Calculations on GaInAsSb (space group R3m) (+1.5% uniaxial strain along [0001]) with SevenNet-0 (machine-learned potential) yield a lowest optical phonon at the zone centre (negative if imaginary) of 50.29 cm⁻¹.
With GFN1-xTB (tight binding), we obtain for trigonal Ga3Al3As5Sb (space group P3m1, #156) (+2% biaxial strain parallel to (0001), zero out-of-plane strain) (remark: without LO-TO splitting) a highest zone-center phonon of 335 cm⁻¹.
With PBEsol+SOC, we obtain for B2 FeRh a calculated band gap of 0.00 eV.
Calculations on CoAl2 (space group I4/mmm) with SevenNet-0 (machine-learned potential) yield an elastic Debye temperature of 432.5 K.
Calculations on trigonal LiCuFBr (space group P3m1, #156) with DFT (PBEsol) (remark: doubtful: the gap is so narrow that the bands may be inverted) yield an electron effective mass of 0.35 electron masses.
Calculations on hexagonal yttrium chromium germanide YCr6Ge6 (space group P6/mmm, #191) with PET-OMAD-S (machine-learned potential) yield a volume of 13.9 Å³ per atom.
With r2SCAN meta-GGA, we obtain for SnSi11 (space group Pmm2) a volume of 21.1 Å³ per atom.
Calculations on hexagonal Ta2AsP (space group P-6m2, #187) (+3% [11-20] uniaxial strain) with DFT (PBE) yield a volume of 16.9 Å³ per atom.
Calculations on monoclinic intermetallic Mn2IrCo (space group C2/m, #12) (under biaxial strain of +2% in the (001) plane) with DFT (PBEsol) (remark: not the ground state) yield a density of states within about 0.2 eV of the Fermi level of 1.491 states/eV per atom, a mean Fermi velocity of 2.755 10⁵ m/s, a spin polarisation near the Fermi level of 4.30 %, a largest spin moment on one atom of 0.819 μB, an energy relative to the unstrained cell of 14.61 meV/atom and a mean in-plane stress, positive in tension of 9.511 GPa.
With HSE06@PBE, we obtain for hexagonal tin zinc selenide SnZnSe2 (space group P-6m2, #187) a calculated band gap of 1.36 eV.
With PBE+D3(BJ), we obtain for AuBiBr4 (space group Cmmm) an electron effective mass of 0.32 electron masses.
With DFT (PBE), we obtain for orthorhombic manganese cobalt nitride Mn2Co2N (space group Cmmm, #65) (under +4.5% shear between [010] and [100]) a density of states within about 0.2 eV of the Fermi level of 0.705 states/eV per atom, a spin polarisation near the Fermi level of 37.01 % and a largest spin moment on one atom of 2.393 μB.